Calculated properties

| compound | case | method | remark | ε(0/-2) − E_VBM, 4H-SiC [eV] |
|---|---|---|---|---|
| interstitial O defect in the near-interface region of a SiO₂/4H-SiC(1-100) stack | 0.0 Å into the 4H-SiC from interface 2, bonded to 2 Si at charge +1, bonded to 2 Si at charge -2 | DFT-r2SCAN | one site in one model; the defect moves or rebonds away from this site; the same calculation in HSE06 missed its lab check | 2.19 |